With r2SCAN, we obtain for CrMnCuAu [I-4m2, tetragonal] an EFG Vzz (Au) of -3.40 ×10²¹ V/m², an asymmetry parameter of the electric field gradient at Au of 0.00, a modulus of the gold nuclear quadrupole coupling e²Qq/h of 45.0 MHz and a highest ν_NQR(Au) of 22.5 MHz.

Calculations on the 193Ir Mössbauer spectrum of Ba2Ir2Si2B [C2/m, monoclinic] with r2SCAN yield a quadrupole splitting ΔEQ of Ir of 1.39 mm/s, an EFG Vzz (Ir) of 9.00 ×10²¹ V/m² and an asymmetry parameter of the electric field gradient at Ir of 0.01.

With r2SCAN, we obtain for lanthanum-site silver (Ag_{La}) in La2O3 glass (mean over sites) (remark: the same calculation in HSE06 failed its lab check; a learned potential made the glass) a (−1/−2) defect level above the top of the valence band of 1.03 eV.

With r2SCAN, we obtain for Hf2ZrIr2CuAl3 [Amm2] an EFG Vzz (Hf) of 21.0 ×10²¹ V/m², an asymmetry parameter of the electric field gradient at Hf of 0.19, a modulus of the hafnium nuclear quadrupole coupling e²Qq/h of 1712 MHz and a highest ν_NQR(Hf) of 366 MHz.

With r2SCAN, we obtain for Hf3MnFe2 [P4/mmm, tetragonal] a mean combined spin moment of each Mn atom and the polarization it induces of 1.81 μ_B and a mean combined spin moment of each Fe atom and the polarization it induces of 1.14 μ_B.

Calculations on Ti2CrPt2CuAl2 [P-4m2, tetragonal] with r²SCAN + SOC yield a magneto-crystalline anisotropy energy density K_MCA of 0.11 MJ/m³ and a magnetocrystalline anisotropy energy of 0.077 meV per magnetic atom.

Calculations on the 193Ir Mössbauer spectrum of Fe3Rh3Ir2 [Pmmm] with r2SCAN yield a quadrupole splitting ΔEQ of Ir of 1.06 mm/s, an EFG Vzz (Ir) of 6.13 ×10²¹ V/m² and an asymmetry parameter of the electric field gradient at Ir of 0.88.

Calculations on YZr3 [P-6m2, hexagonal] with r2SCAN yield a free-carrier plasma frequency of 2.70 eV, an RMS Fermi velocity of 2.64 ×10⁵ m/s, a figure of merit ρ0λ of 21.4 ×10⁻¹⁶ Ω m², a ħω_p,min of 1.86 eV, a largest principal value of ωp of 3.04 eV and a ρ0λ along the best axis of 18.4 ×10⁻¹⁶ Ω m².

Calculations on Zr8VSn2 [Immm, orthorhombic] with r2SCAN yield a mean spins by Hirshfeld partitioning (V) of 1.53 μB.

Calculations on the cadmium self-interstitial (Cd_{i}) in ordered Cd0.5Zn0.5Se [P-4m2, tetragonal] (in the growth that favours it most) with r²SCAN+rVV10 with HSE06 band edges (remark: further charges may be stable) yield a defect formation energy ΔHD,q (q = +2, EF = EV) of -0.86 eV and a defect formation energy ΔHD,q (q = 0, EF = EV) of 2.60 eV.

With r2SCAN, we obtain for HgSnGeO5 [C2/c, monoclinic] an EFG Vzz (Hg) of 34.8 ×10²¹ V/m², an asymmetry parameter of the electric field gradient at Hg of 0.98, a modulus of the mercury nuclear quadrupole coupling e²Qq/h of 325 MHz and a highest ν_NQR(Hg) of 187 MHz.

With r²SCAN+U+rVV10, we obtain for KHgCoCl5 [C2/c, monoclinic] an EFG Vzz (Hg) of -22.2 ×10²¹ V/m² and an asymmetry parameter of the electric field gradient at Hg of 0.27.

With r2SCAN, we obtain for IrZn3 [I4/mmm, tetragonal] an EFG Vzz (Ir) of -3.12 ×10²¹ V/m², an asymmetry parameter of the electric field gradient at Ir of 0.00, a modulus of the iridium nuclear quadrupole coupling e²Qq/h of 61.6 MHz and a highest ν_NQR(Ir) of 30.8 MHz.

Calculations on holes in ordered CdTe0.8S0.2 [R3m, rhombohedral] with HSE06 + SOC yield a maximum PF/τ at 300 K with a Seebeck coefficient of at least 100 μV/K in magnitude of 2.4 ×10¹⁰ W/(m K² s), a maximum PF/τ at 600 K with a Seebeck coefficient of at least 100 μV/K in magnitude of 7.5 ×10¹⁰ W/(m K² s) and a maximum PF/τ at 900 K with a Seebeck coefficient of at least 100 μV/K in magnitude of 18 ×10¹⁰ W/(m K² s).

With r²SCAN+rVV10, we obtain for Ba2HgTe2F2 [P-4m2, tetragonal] an EFG Vzz (Hg) of -2.05 ×10²¹ V/m² and an asymmetry parameter of the electric field gradient at Hg of 0.00.

Calculations on Ba4RhCu [P2/m] with r²SCAN+rVV10 yield a resistivity × MFP, worst axis of 58.9 ×10⁻¹⁶ Ω m².